First-principles data

loss of one Br atom from adsorbed SiHBr to the W(110) surface, leaving SiH* and Br*
functional: rev-vdW-DF2
Si-Br distance in the transition state (breaking bond): 2.70 Å
magnitude of the transition state's imaginary frequency (rigid slab): 70 cm-1
net Bader charge on the adsorbate in the transition state: -0.61 e
zero-point correction to the forward barrier: -0.02 eV